Computed values

At the GGA-PBEsol level, CaCu4In in F-43m (at 2 GPa) shows an average volume per atom of 15.0 A^3/atom.